According to PET-OMAD-S (machine-learned potential), AgSe$_2$Y (space group C2/m, No. 12) has a bulk modulus of 43 GPa.

At the Stillinger-Weber (force field) level, HgSe$_2$Zn (space group Pmc2$_1$, No. 26) shows a bulk modulus of 58 GPa.

According to MACE-MPA-0 (machine-learned potential), FeLi$_3$Nb$_3$Os$_2$Sn$_3$ (space group Imm2, No. 44) has a bulk modulus of 177 GPa.

At the PET-OMat-S (machine-learned potential) level, Bi$_3$Ca$_2$ (space group Immm, No. 71) shows a bulk modulus of 38 GPa.

According to DFT-PBEsol, OS$_7$Sc$_4$ (space group Cm, No. 8) has a bulk modulus of 87 GPa.

According to PET-OMat-S (machine-learned potential), CdMgSSe (space group P6$_3$mc, No. 186) has a bulk modulus of 48 GPa.

At the hybrid DFT (HSE06) level, Al$_7$Ba$_2$Zn (space group P-4m2, No. 115) shows a bulk modulus of 54 GPa.

At the PET-MAD-S 1.6+D3(BJ) (machine-learned potential) level, In4BAs2PSb2 (space group Cm) shows a bulk modulus of 61 GPa.

At the DFT-PBEsol level, Zn4CdS2Te3 (space group Cm) shows a bulk modulus of 56 GPa.

According to DFT-PBEsol, Cl$_2$PbSiSr$_2$ (space group C2/c, No. 15) (remark: doubtful: it relaxed to a cell whose proportions differ from the given one's by over 8%) has a bulk modulus of 26 GPa.

According to PET-MAD-S 1.6 (machine-learned potential), CsAcTe2 (space group P63/mmc) has a bulk modulus of 23 GPa.

According to DFT-PBEsol, Ca$_6$HfSe$_8$ (space group Fm-3m, No. 225) has a bulk modulus of 46 GPa.